DFT results

| Formula | Space group | Theory | Calculated band gap [eV] |
|---|---|---|---|
| BaP15 | P-1 | HSE06 | 0.00 |
| Tl2Cr2TaSe6 | C2/m | HSE06 | 0.29 |
| C13H17NO3 | Cc | HSE06 | 5.17 |
| La2FePdO6 | C2/m | HSE06 | 1.57 |
| Rb2Na3InBr6 | C2/m | HSE06 | 3.67 |
| (C10H6)(C8H4N2) | P-1 | HSE06 | 3.43 |
| La2FeSi | R3m | HSE06 | 0.00 |
| C9H16B9CoP2 | P-1 | HSE06 | 2.85 |